Relaxed structures from a DFT study of As on Al's site at the As core of the 30° Shockley partial in AlAs (F-43m)

They can include metastable forms and reference structures, such as a clean host or a free molecule. Learned potentials proposed many of the starting structures, and made any amorphous part.

The defect in the dipole's cell (Al287As289, charge +2), relaxed in r2SCAN:
576
Lattice="21.4726 -19.6914 0.9582 20.3661 19.6914 -0.876 0 0 16.0645" pbc="T T T"
As 12.511 9.416 -0.375
Al 14.849 10.225 -0.257
Al 28.767 10.241 -0.315
As 17.218 6.141 -0.196
As 24.185 6.135 -0.166
Al 19.542 6.951 -0.164
Al 26.49 6.959 -0.222
As 19.512 9.408 -0.187
As 26.464 9.41 -0.233
Al 21.831 10.222 -0.182
As 14.874 12.694 -0.241
As 21.83 12.68 -0.155
Al 17.209 13.506 -0.166
Al 24.144 13.495 -0.185
As 21.948 2.855 -0.072
Al 17.272 3.686 -0.101
Al 24.249 3.681 -0.099
As 17.271 15.97 -0.088
As 24.159 15.951 -0.116
Al 19.608 16.804 -0.062
As 19.766 -0.417 0.073
Al 15.23 0.422 0.083
Al 22.071 0.401 0.054
As 17.595 -3.689 0.218
Al 19.904 -2.872 0.182
Al 26.907 -2.874 0.243
As 12.97 -0.423 0.193
Al 13.007 -2.901 0.312
As 29.335 -6.947 0.38
As 31.687 -3.609 0.386
Al 10.744 -6.299 0.468
Al 31.666 -6.105 0.479
As 10.775 -3.888 0.481
As 8.402 -7.011 0.589
Al 6.092 -2.915 0.692
Al 34.045 -2.858 0.801
As 6.116 -0.448 0.806
Al 3.883 0.437 0.92
As 41.26 -0.422 1.033
Al 38.965 0.417 1.09
As 4.147 2.885 1.142
As 34.246 -0.395 1.16
Al 6.474 3.703 1.157
As 6.622 6.159 1.327
Al 34.574 3.78 1.457
As 34.592 6.216 1.5
Al 8.959 6.965 1.482
Al 11.343 10.253 1.609
As 11.388 2.861 1.722
As 32.259 3.044 1.664
As 13.716 6.147 1.71
Al 29.949 7.017 1.659
As 29.94 9.457 1.674
As 9.565 -0.606 1.767
Al 27.702 3.702 1.847
As 27.66 6.154 1.779
Al 16.051 6.957 1.799
Al 23.022 6.952 1.842
As 16.023 9.418 1.766
As 22.992 9.407 1.823
Al 18.352 10.229 1.818
Al 25.304 10.223 1.783
As 18.364 12.691 1.845
As 25.297 12.676 1.808
As 18.466 2.86 1.916
As 25.416 2.859 1.913
Al 13.76 3.699 1.866
Al 20.779 3.679 1.923
As 20.709 6.134 1.852
Al 20.688 13.509 1.862
As 20.737 15.97 1.94
Al 23.058 16.803 1.921
As 30.124 -0.426 2.031
Al 25.557 0.407 2.037
Al 21.071 -15.983 2.142
As 16.313 -0.416 2.132
As 23.261 -0.423 2.065
Al 11.746 0.412 2.141
Al 18.616 0.408 2.081
Al 32.265 0.674 2.103
As 18.752 -16.816 2.181
As 21.14 -13.525 2.228
Al 23.464 -12.706 2.233
As 21.083 -3.691 2.196
Al 16.442 -2.872 2.229
Al 23.397 -2.878 2.199
Al 16.54 -12.677 2.293
As 16.535 -10.228 2.326
As 23.489 -10.245 2.273
Al 18.85 -9.416 2.28
Al 25.816 -9.432 2.315
As 18.826 -6.961 2.273
As 25.812 -6.969 2.299
Al 21.142 -6.148 2.255
As 14.143 -3.706 2.323
As 28.103 -3.689 2.289
Al 30.429 -2.867 2.339
As 30.481 -10.256 2.45
Al 14.183 -6.163 2.355
Al 28.138 -6.156 2.371
Al 9.556 -3.01 2.405
Al 11.895 -9.443 2.46
As 11.881 -6.998 2.497
As 32.838 -6.955 2.517
Al 7.239 -6.205 2.609
Al 35.182 -6.174 2.717
As 7.247 -3.756 2.658
Al 7.438 0.407 2.69
As 35.239 -3.705 2.793
Al 37.596 -2.895 2.887
As 2.832 -0.424 2.951
Al 0.542 0.419 3.004
As 37.815 -0.436 3.083
Al 35.545 0.411 3.148
As 7.626 2.829 3.112
As 35.68 2.874 3.42
As 10.181 6.178 3.507
Al 33.437 7.012 3.53
As 12.517 9.418 3.645
As 10.069 3.623 3.7
Al 31.104 3.848 3.682
As 31.106 6.268 3.663
Al 12.547 6.941 3.699
Al 28.778 10.248 3.699
As 28.868 2.877 3.849
As 17.22 6.134 3.823
As 24.192 6.138 3.849
Al 26.496 6.968 3.792
As 19.517 9.411 3.829
As 26.471 9.42 3.781
Al 14.853 10.232 3.764
Al 21.837 10.23 3.834
As 14.87 12.701 3.78
Al 24.164 13.512 3.832
As 14.97 2.855 3.882
As 21.953 2.858 3.941
Al 17.294 3.675 3.907
Al 24.253 3.683 3.915
Al 19.542 6.952 3.853
As 21.847 12.691 3.86
Al 17.206 13.507 3.855
As 17.258 15.97 3.939
As 24.218 15.976 3.9
Al 28.96 0.416 4.03
Al 19.593 16.801 3.96
As 22.206 -16.812 4.146
As 19.805 -0.419 4.082
As 26.688 -0.428 4.079
Al 15.09 0.404 4.109
Al 22.102 0.405 4.064
Al 17.622 -15.978 4.208
Al 24.536 -15.984 4.152
As 24.619 -13.525 4.244
Al 19.991 -12.698 4.247
As 17.612 -3.695 4.231
As 24.576 -3.698 4.228
Al 19.917 -2.873 4.197
As 12.758 -0.441 4.239
As 17.673 -13.52 4.286
Al 26.952 -12.71 4.302
As 20.002 -10.24 4.284
As 26.988 -10.245 4.336
Al 15.379 -9.422 4.347
Al 22.324 -9.425 4.279
As 15.357 -6.972 4.346
As 22.307 -6.966 4.27
Al 24.63 -6.157 4.295
Al 17.665 -6.15 4.284
Al 12.962 -2.891 4.319
Al 26.894 -2.88 4.265
As 13.071 -10.245 4.436
Al 29.322 -9.435 4.447
As 29.338 -6.956 4.403
As 31.699 -3.616 4.402
Al 10.688 -6.144 4.489
Al 31.669 -6.113 4.496
As 10.645 -3.656 4.505
As 8.395 -6.993 4.604
Al 6.177 -2.898 4.714
Al 34.069 -2.885 4.797
As 6.436 -0.432 4.803
Al 4.093 0.409 4.922
As 34.374 -0.437 5.148
As 41.208 -0.425 5.069
Al 38.922 0.42 5.132
Al 32.232 0.675 5.088
As 4.252 2.867 5.184
Al 6.601 3.667 5.22
As 6.663 6.131 5.343
Al 34.585 3.776 5.449
As 34.594 6.213 5.517
Al 9.003 6.918 5.547
As 32.279 3.023 5.647
Al 11.348 10.252 5.63
As 13.714 6.107 5.74
Al 29.945 7.022 5.692
As 29.938 9.46 5.696
Al 27.696 3.705 5.845
As 27.657 6.157 5.796
Al 16.04 6.946 5.816
As 16.025 9.409 5.78
As 22.993 9.407 5.838
Al 18.353 10.225 5.834
Al 25.305 10.221 5.799
As 25.296 12.674 5.829
As 11.614 2.713 5.875
As 18.479 2.863 5.935
As 25.411 2.86 5.931
Al 13.85 3.637 5.917
Al 20.788 3.68 5.939
As 20.713 6.136 5.868
Al 23.025 6.952 5.856
As 18.368 12.687 5.858
Al 20.692 13.509 5.875
As 20.746 15.97 5.947
Al 23.067 16.809 5.922
As 30.241 -0.387 6.021
As 16.335 -0.423 6.086
As 23.247 -0.424 6.097
Al 18.631 0.409 6.065
Al 25.54 0.407 6.075
As 18.744 -16.813 6.203
Al 21.066 -15.98 6.166
As 21.138 -13.522 6.247
As 21.08 -3.691 6.219
Al 16.443 -2.878 6.228
Al 23.393 -2.878 6.219
Al 16.54 -12.676 6.31
Al 23.463 -12.7 6.253
As 16.534 -10.227 6.348
As 23.49 -10.24 6.289
Al 18.849 -9.415 6.299
Al 25.818 -9.429 6.335
As 18.822 -6.96 6.295
As 25.816 -6.964 6.315
Al 21.139 -6.148 6.274
As 14.147 -3.72 6.304
As 28.117 -3.678 6.301
Al 30.444 -2.839 6.342
Al 11.894 -9.447 6.444
As 11.884 -7.006 6.443
Al 14.189 -6.172 6.356
Al 28.145 -6.149 6.387
Al 11.751 0.355 6.375
As 30.498 -10.29 6.471
As 32.836 -6.955 6.536
Al 7.238 -6.214 6.637
Al 9.549 -3.007 6.643
Al 35.178 -6.167 6.74
As 7.24 -3.769 6.714
As 35.224 -3.693 6.827
Al 37.581 -2.885 6.911
As 2.865 -0.416 6.897
Al 7.399 0.44 6.937
Al 0.57 0.421 6.976
As 37.742 -0.419 7.125
Al 35.46 0.465 7.218
As 7.823 2.861 7.237
As 9.575 -0.604 7.271
As 35.661 2.907 7.446
Al 33.43 7.02 7.544
Al 10.235 3.574 7.65
As 10.188 6.063 7.584
Al 31.103 3.769 7.68
As 31.119 6.211 7.673
Al 12.516 6.931 7.71
As 12.516 9.41 7.658
Al 28.767 10.239 7.717
As 17.23 6.144 7.839
Al 26.49 6.958 7.811
As 19.518 9.414 7.846
As 26.464 9.409 7.799
Al 14.851 10.225 7.775
As 14.875 12.694 7.791
Al 24.151 13.502 7.848
As 15.053 2.852 7.936
As 28.85 2.892 7.859
Al 17.344 3.69 7.949
Al 24.25 3.682 7.934
As 24.186 6.135 7.867
Al 19.549 6.958 7.869
Al 21.837 10.228 7.85
As 21.837 12.686 7.878
Al 17.21 13.506 7.866
As 17.272 15.97 7.944
As 24.175 15.96 7.918
Al 29.032 0.456 7.998
As 21.95 2.857 7.963
Al 19.609 16.805 7.97
As 19.768 -0.416 8.106
As 26.748 -0.417 8.081
Al 15.273 0.405 8.122
Al 22.072 0.403 8.087
As 22.225 -16.812 8.154
Al 17.617 -15.974 8.229
Al 24.559 -15.987 8.157
As 24.63 -13.527 8.25
As 24.585 -3.692 8.242
Al 19.903 -2.87 8.214
As 13.047 -0.511 8.25
As 17.671 -13.517 8.304
Al 19.99 -12.696 8.264
Al 26.969 -12.727 8.312
As 26.995 -10.257 8.347
As 20.004 -10.238 8.301
Al 22.325 -9.423 8.296
As 22.311 -6.964 8.286
Al 24.633 -6.152 8.309
Al 17.653 -6.145 8.302
As 17.594 -3.689 8.251
Al 26.905 -2.873 8.275
Al 15.367 -9.417 8.365
As 15.34 -6.965 8.368
As 29.338 -6.964 8.416
As 31.685 -3.612 8.419
Al 13.037 -2.958 8.351
As 13.05 -10.224 8.453
Al 29.329 -9.446 8.46
Al 10.746 -6.31 8.5
Al 31.665 -6.109 8.512
As 10.785 -3.902 8.512
As 8.403 -7.015 8.622
Al 6.109 -2.898 8.73
Al 34.043 -2.86 8.833
As 6.161 -0.424 8.855
Al 3.919 0.444 8.961
As 41.26 -0.422 9.064
Al 38.965 0.418 9.121
As 34.243 -0.395 9.19
As 4.25 2.886 9.202
Al 6.621 3.678 9.245
As 6.658 6.14 9.375
Al 34.57 3.781 9.488
As 34.589 6.217 9.532
Al 9.007 6.916 9.558
Al 11.346 10.248 9.641
As 32.255 3.044 9.694
As 13.711 6.132 9.747
Al 29.948 7.016 9.691
As 29.94 9.455 9.706
As 9.604 -0.62 9.797
As 11.457 2.807 9.75
As 27.66 6.153 9.812
Al 16.042 6.951 9.829
As 16.022 9.414 9.797
Al 25.306 10.224 9.816
As 25.299 12.677 9.841
As 25.415 2.86 9.948
Al 13.78 3.671 9.86
Al 27.701 3.702 9.88
As 20.713 6.136 9.887
Al 23.025 6.954 9.875
As 22.994 9.409 9.856
Al 18.351 10.228 9.85
As 18.364 12.69 9.877
Al 20.689 13.509 9.894
Al 23.061 16.804 9.949
As 18.493 2.86 9.977
Al 20.797 3.681 9.969
As 20.739 15.97 9.971
As 23.259 -0.422 10.098
As 30.122 -0.427 10.062
Al 11.796 0.392 10.129
Al 18.631 0.407 10.124
Al 25.556 0.408 10.069
Al 32.263 0.674 10.135
As 18.755 -16.815 10.212
Al 21.076 -15.982 10.173
As 21.081 -3.689 10.229
Al 23.395 -2.876 10.231
As 16.333 -0.42 10.184
As 21.143 -13.524 10.259
Al 16.536 -12.674 10.326
Al 23.469 -12.706 10.263
As 23.49 -10.245 10.303
Al 18.847 -9.413 10.312
Al 25.818 -9.435 10.344
As 18.823 -6.958 10.306
As 25.812 -6.971 10.328
Al 21.139 -6.145 10.287
As 28.102 -3.692 10.318
Al 16.449 -2.876 10.27
As 16.532 -10.225 10.361
Al 14.188 -6.175 10.398
Al 28.139 -6.159 10.4
As 14.155 -3.723 10.379
Al 9.568 -3.019 10.434
Al 30.428 -2.868 10.37
As 30.497 -10.292 10.49
Al 11.895 -9.446 10.494
As 11.883 -7.003 10.532
As 32.838 -6.959 10.548
Al 7.241 -6.206 10.64
Al 35.182 -6.176 10.748
As 7.255 -3.756 10.692
As 35.238 -3.707 10.824
Al 7.5 0.413 10.751
Al 37.595 -2.897 10.918
As 2.836 -0.422 10.974
Al 0.545 0.421 11.031
As 37.812 -0.437 11.111
Al 35.542 0.411 11.178
As 7.82 2.826 11.26
As 35.675 2.874 11.449
As 10.181 6.069 11.607
Al 33.436 7.012 11.563
Al 10.188 3.584 11.669
Al 31.104 3.848 11.715
As 31.106 6.268 11.696
Al 12.51 6.931 11.728
As 12.512 9.41 11.674
Al 28.779 10.247 11.731
Al 26.497 6.968 11.825
As 26.472 9.419 11.814
Al 14.846 10.226 11.793
As 14.867 12.695 11.811
As 14.948 2.855 11.915
As 28.868 2.877 11.881
Al 17.279 3.675 11.948
As 17.213 6.133 11.855
As 24.193 6.138 11.882
Al 19.537 6.95 11.885
As 19.514 9.409 11.861
Al 21.835 10.228 11.866
As 21.844 12.689 11.892
Al 17.203 13.504 11.886
Al 24.162 13.51 11.863
As 24.214 15.974 11.93
As 21.959 2.858 11.987
Al 24.257 3.684 11.954
As 17.255 15.967 11.969
Al 19.589 16.799 11.988
As 19.811 -0.42 12.127
As 26.688 -0.428 12.11
Al 15.089 0.407 12.147
Al 22.106 0.405 12.102
Al 28.96 0.417 12.062
As 22.22 -16.81 12.171
Al 17.615 -15.977 12.234
Al 24.556 -15.984 12.171
Al 19.92 -2.874 12.235
As 17.671 -13.519 12.316
As 24.624 -13.524 12.272
Al 19.988 -12.696 12.274
Al 26.959 -12.713 12.329
As 20.001 -10.238 12.314
Al 22.322 -9.422 12.307
As 22.306 -6.964 12.3
Al 24.629 -6.156 12.322
Al 17.666 -6.149 12.321
As 17.615 -3.695 12.273
As 24.576 -3.697 12.258
Al 26.894 -2.879 12.294
As 12.751 -0.429 12.269
As 26.992 -10.246 12.363
Al 15.379 -9.421 12.386
As 15.358 -6.972 12.392
As 29.339 -6.958 12.43
As 31.698 -3.616 12.432
Al 12.959 -2.883 12.359
As 13.071 -10.245 12.471
Al 29.327 -9.439 12.47
Al 10.69 -6.145 12.523
Al 31.669 -6.113 12.526
As 10.645 -3.657 12.542
As 8.396 -6.995 12.636
Al 6.173 -2.901 12.742
Al 34.068 -2.885 12.829
As 6.427 -0.435 12.827
Al 4.085 0.412 12.948
As 41.203 -0.427 13.091
Al 32.233 0.675 13.12
As 34.374 -0.437 13.18
Al 38.918 0.42 13.159
As 4.251 2.87 13.21
Al 6.598 3.678 13.25
As 6.653 6.143 13.38
Al 34.586 3.776 13.481
As 34.594 6.213 13.55
Al 8.992 6.937 13.564
As 32.279 3.023 13.679
Al 29.946 7.023 13.726
As 29.94 9.462 13.73
Al 11.343 10.254 13.656
As 11.384 2.793 13.795
As 13.693 6.118 13.768
As 27.658 6.157 13.829
Al 16.029 6.942 13.846
As 16.017 9.405 13.811
Al 25.302 10.218 13.831
Al 13.732 3.653 13.886
Al 27.7 3.706 13.879
As 20.709 6.133 13.9
Al 23.022 6.949 13.888
As 22.99 9.404 13.871
Al 18.347 10.221 13.865
As 18.363 12.683 13.889
As 25.292 12.67 13.861
Al 20.688 13.505 13.906
Al 23.058 16.804 13.95
As 18.457 2.862 13.975
As 25.416 2.859 13.966
Al 20.774 3.678 13.977
As 20.738 15.966 13.977
As 16.322 -0.416 14.13
As 23.252 -0.425 14.133
As 30.242 -0.386 14.052
Al 18.622 0.409 14.103
Al 25.543 0.406 14.109
As 18.736 -16.813 14.226
Al 21.054 -15.978 14.179
As 21.134 -13.52 14.272
Al 16.541 -12.678 14.342
Al 23.457 -12.693 14.275
As 23.487 -10.235 14.316
Al 18.85 -9.416 14.332
As 18.826 -6.962 14.329
As 25.816 -6.959 14.342
Al 21.141 -6.15 14.307
As 21.084 -3.693 14.254
As 28.117 -3.674 14.33
Al 16.439 -2.872 14.266
Al 23.397 -2.88 14.252
Al 11.653 0.393 14.344
As 16.536 -10.229 14.383
Al 25.815 -9.422 14.357
Al 14.184 -6.158 14.396
Al 28.144 -6.144 14.412
As 14.137 -3.699 14.35
Al 30.445 -2.838 14.373
As 30.491 -10.276 14.504
Al 11.895 -9.444 14.478
As 11.883 -7.001 14.479
As 32.836 -6.954 14.567
Al 7.235 -6.22 14.666
As 7.23 -3.776 14.742
Al 9.534 -3.009 14.672
Al 35.178 -6.167 14.771
As 35.225 -3.693 14.859
Al 37.581 -2.885 14.943
As 2.848 -0.42 14.917
Al 0.556 0.42 15
Al 7.354 0.435 14.969
As 37.743 -0.419 15.156
Al 35.461 0.465 15.249
As 9.53 -0.602 15.3
As 7.741 2.862 15.287
As 35.662 2.907 15.478
As 10.163 6.102 15.612
Al 33.432 7.02 15.577
Al 10.104 3.633 15.689
Al 31.107 3.77 15.714
As 31.121 6.212 15.706
Al 12.504 6.942 15.742
As 14.938 2.864 15.938
As 28.853 2.893 15.893
Al 29.034 0.456 16.031
As 26.751 -0.418 16.114
As 22.192 -16.812 16.169
Al 24.512 -15.977 16.156
Al 17.618 -15.975 16.259
As 17.673 -13.519 16.335
As 24.614 -13.519 16.274
Al 19.991 -12.698 16.295
Al 26.946 -12.704 16.332
As 20.007 -10.24 16.333
Al 22.327 -9.424 16.328
As 22.314 -6.965 16.319
Al 24.636 -6.153 16.341
Al 17.655 -6.146 16.335
As 24.588 -3.693 16.275
As 26.985 -10.239 16.373
Al 15.368 -9.417 16.397
As 15.341 -6.963 16.4
As 13.051 -10.224 16.486
Al 29.317 -9.423 16.48
